Simulation summary

1. C (space group Fd-3m), Pd on C's site, charge 0, spin 1, about C3v symmetry, nucleus: C with 3 C at 1.50 to 1.51 Å and 1 Pd at 1.85 Å, 1.85 Å from the atom with the most spin: HSE ¹³C Fermi contact term a -6.41 MHz, b(¹³C) (where A∥ = a + 2b) -1.99 MHz, net unpaired spin inside the atomic Voronoi polyhedron -0.022 electrons, net s-electron spin within the atom's projector augmented-wave sphere -0.003 electrons, site-projected net spin of p character (PAW sphere) -0.024 electrons
2. rhombohedral lanthanum aluminate (space group R3̄c, no. 167), Sb_Al center, net spin 1 μB at charge +1 and 0 μB at charge 0: HISS (remark: one charge is never the lowest (negative U); this method missed its lab check) transition level ε(0/+) measured from the VBM 4.48 eV, transition level ε(0/+) measured down from the CBM 1.68 eV
3. SiH₂I₂ on Si-terminated Mo₃Si(110) with 7.4 Br atoms per nm² preadsorbed, 1.35 nm² cell: RPBE//rev-vdW-DF2 (remark: the same calculation in rev-vdW-DF2 missed its lab check on clean surfaces) chemisorption or physisorption energy (negative if bound) 0.29 eV
4. hydroxylated α-cristobalite SiO₂(101) (single silanols, 4.9 OH/nm²), reaction Y-O-H* + SiH(NMe2)3 → Y-O-SiH(NMe2)2* + HNMe2 (next cycle's ligand exchange; following O-H* + YCp3 → O-Y(C5H5)2* + CpH and then O-Y(C5H5)2* + H2O → O-Y(C5H5)(OH)* + CpH and then O-Y(C5H5)(OH)* + H2O → O-Y(OH)2* + CpH; the grafted Y is bonded to three O and one OH of the surface), 1.63 nm² cell: rev-vdW-DF2//r2SCAN+rVV10 (remark: r2SCAN+rVV10 missed its lab check on barriers; a barrierless path may exist; a higher saddle may lie on the way; a surface group had already gained or lost an atom, unlike in the equation; the reference surface relaxed to a lower form; the starting fragment isn't quite the equation's) E(TS) − E(adsorbed reactants) 1.15 eV, E_TS relative to the separated reactants 0.02 eV, reverse barrier from the adsorbed products 1.08 eV, effective barrier with desorption included (largest climb from any state to a later one along the reaction path) 1.15 eV
5. Ga at the Mo(110)/α-quartz SiO₂(0001) coincidence interface with O-terminated SiO₂, one solute atom per 1.19 nm², matched at 17:6 surface cells, rotated by 4.7°, SiO2 strained by -0.9% and -4.3%: RPBE (remark: not checked against measurements; an idealized interface, with no sites tried inside the SiO2; the partner has distorted) min E_seg vs. substitutional solute in bulk Mo (E_seg < 0: segregation favored) -0.51 eV
6. Mg substituting for one Ti atom at a depth of 3.8 Å in Si/Ti-terminated Ti₅Si₃(0001): rev-vdW-DF2 (remark: this method missed its lab check on pure metals) reaction energy ΔE for host + Mg(s) → Mg-substituted host + Ti(s) 1.60 eV
7. the reaction H2O2* → 2 OH* on Rh(111) precovered with 3.0 PF3 per nm², 1.01 nm² cell: rev-vdW-DF2 (remark: this method missed its lab check on clean surfaces' barriers; the clean surface's value is doubtful) transition-state energy relative to that on the clean surface, both referenced to the gas phase 0.01 eV
8. amorphous Al2O3 between Mo(110) electrodes with 6.2 more O per nm², interstitial C (in the electrode's outer plane; nearest its centre are C at 0.0 Å, Mo at 2.0 Å and Mo at 2.0 Å) in a stack: PBEsol on r2SCAN geometries (remark: atoms' shifts narrowly missed their lab check; one small model of the interface; the stack has a lower, rebuilt form; includes a wider rearrangement of the stack) initial-state Mo 3d BE with the defect minus that without it, for one atom 3.8 Å from the defect center -0.05 eV
9. β-gallium oxide (space group C2/m, no. 12), V_O–Li_Ga, charge +1, spin 1/2, on the Ga site with 4 O at a mean 1.84 Å and the O site with 3 Ga at a mean 1.91 Å, about C1 symmetry, nucleus: Ga with 4 O at 1.83 to 1.89 Å, 1.89 Å from the atom with the most spin: PBEsol on HSE06 geometries (remark: the sign means little, as η is near 1) C_Q(⁶⁹Ga) -20.2 MHz
10. single Sn adatom at a type-A step edge (square microfacet) of Os(0001): r2SCAN+rVV10 step attachment energy at the ascending step edge, relative to the terrace (negative if bound to the step) -1.292 eV
11. a-InGaZnO (In:Ga:Zn = 2:3:1), O atom (bonded to 3 In and 1 Zn at 2.04 to 2.31 Å), defect-free, quenched sample 4: HSE06 on r2SCAN geometries (remark: such values missed their lab check; a learned potential made the glass) ¹⁷O quadrupolar coupling constant C_Q -4.10 MHz
12. gas-phase protolysis Ti(N(CH3)2)2Cl2 + HCl → Ti(N(CH3)2)Cl3 + HN(CH3)2: ωB97X-D3(BJ) distance between the newly bonded Ti and Cl atoms in the first product 2.20 angstrom, Mayer bond order of the new Ti-Cl bond in the first product 1.08, q_Ti (Hirshfeld, product 1) 0.43 e, distance between the newly bonded H and N atoms in the second product 1.01 angstrom, Mayer's bond order for the new hydrogen-nitrogen bond in the second-listed product 0.98
13. [Fe(C₂H₃O₂)₂(H₂O)₄] dissolved in water, octahedral, quintet, ligand bound by 2 carboxyl O; ligand, in any protonation state: acetate: B3LYP-D4/C-PCM with no outer waters largest harmonic vibrational wave number ν̃ 3835 cm^-1
14. fluorinated bixbyite In2O3(111), with 3.4 F per nm², ligand transfer F* + Hacac → acac* + HF, which hands acac to a top In atom (originally bonded to 3 O and 3 F), 1.78 nm² cell: r2SCAN+rVV10 (remark: the ligand ends on another atom) ΔE_ZPE for the reaction, from isolated reactants to isolated products -0.09 eV
15. a-Sn-Zn-O (Sn:Zn = 1:2) containing an H_i defect: HISS (remark: a learned potential made the glass; leaves out levels buried in the valence band; some of its traps are shallow in r2SCAN, and may ionise in a larger cell) site-to-site standard deviation of the filled Kohn-Sham H level, q = -1 0.35 eV
16. hydroxylated monoclinic ZrO₂(001) surface (7.5 bridging OH/nm²), Ta atom (in C8H24N4Ta; bonded to 4 N, and to 2 O of the surface) of the adsorbed product of the step O-H* + Ta(NMe2)5 → O-Ta(NMe2)4* + HNMe2, coverage 0.93 per nm²: r2SCAN ΔSCF on r2SCAN+rVV10 geometries (remark: not checked against measurements; the product may have lower forms; less sure for a transition metal in a compound) core-level Ta 4f7/2 binding-energy shift relative to Ta bonded to 5 N in gaseous Ta(NMe2)5 0.73 eV, initial-state part of the Ta 4f7/2 shift (relative to Ta bonded to 5 N in gaseous Ta(NMe2)5) 1.65 eV, final-state (screening) part of the Ta 4f7/2 shift (relative to Ta bonded to 5 N in gaseous Ta(NMe2)5) -0.92 eV
17. interstitial hydrogen near the HfSiO₄/Si(001) heterointerface, 7.9 Å into the Si from interface 2, the lower (001) face of Si against HfSiO4, bonded to 2 Si at charge +1, bonded to 1 Si at charge -1: HISS (remark: one site in one model; the same calculation in HSE06 missed its lab check) energy of the +1/-1 charge transition level above the valence-band maximum of silicon 1.07 eV
18. ZrO₂:(Zn,W) in the polar Pca2₁ phase, on 3.12% and 3.12% of cation sites respectively, stress-free, one quasi-random Zr30ZnWO64 cell, uniform polarization reversal with oxygen crossing the cation planes, through Pbcm: HSE06 on r2SCAN+rVV10 geometries theoretical electronic band gap (at the transition state) 3.8 eV
19. silicon-I, Coᵢ–Ga_Si, charge 0, spin 1, about C3v symmetry, nucleus: Si with 4 Si at 2.35 to 2.36 Å, 4.52 Å from the atom with the most spin, mean of 3 alike: PBEsol on HSE06 geometries (remark: the isotropic part lacks core polarization) ²⁹Si isotropic hf coupling (A_xx + A_yy + A_zz)/3 -3.68 MHz, axial spin-dipolar term b of the ²⁹Si A-tensor (A∥ = a_iso + 2b) -0.64 MHz
20. sodium and gallium co-doped ZnO, hexagonal BN-like polymorph with planarity enforced, 8.33% and 8.33% of cation sites respectively, stress-free, one quasi-random Zn40Na4Ga4O48 cell: r2SCAN+rVV10 (remark: not checked against measurements) unit-cell dimension a 3.443 angstrom, c 4.404 angstrom
21. Si₂H₆* dissociation into SiH₃SiH₂* and H* on Si-terminated CoSi₂(111) with 9.9 preadsorbed Cl atoms per nm², 1.12 nm² cell: r2SCAN+rVV10//rev-vdW-DF2 (remark: the same calculation in rev-vdW-DF2 missed its lab check on clean surfaces' barriers; the layer has a lower arrangement that the search missed; the surface itself rearranges; the layer rearranges into a higher form than its reference, and a lower one may exist; may include a further rebuilding of the surface; a lower path may have been missed) E_TS relative to the gas-phase reactant 1.81 eV
22. gaseous Fe(cod), name: (1,5-cyclooctadiene)iron: binary-encounter-Bethe (BEB) theory on Hartree-Fock orbitals with an ωB97M-V threshold (remark: not checked against measurements; spin-contaminated) σ_ion (total, electron impact, 50 eV) 22.3 Å², σ_ion (total, electron impact, 70 eV) 23.6 Å², σ_ion (total, electron impact, 100 eV) 23.1 Å², σ_ion (total, electron impact, 200 eV) 18.7 Å², σ_ion (total, electron impact, 500 eV) 11.2 Å², σ_ion (total, electron impact, 1000 eV) 6.86 Å²
23. transition state of the gas-phase reaction Hf(CH3O)(MeCp)2(CH3) + cyclo[OSiH2OSiH2] → Hf(OSiH2OSiH2(cyclo[C(CH3)CHCHCHCH]))(CH3O)(MeCp)(CH3), singlet path; second reactant: a molecular model of a siloxane ring of two Si; surface modeled: silica: ωB97X-D3(BJ) abs(ν_imag) 93 cm^-1, Hirshfeld charge of the first reactant fragment 0.21 e
24. anatase (titanium dioxide), Cr_Ti center, charge +1, spin 1/2, about Cs symmetry, nucleus: Ti with 6 O at 1.87 to 2.02 Å, 3.0 Å from the atom with the most spin, mean of 2 alike: r2SCAN on HSE06 geometries net unpaired spin inside the atomic Voronoi polyhedron 0.009 electrons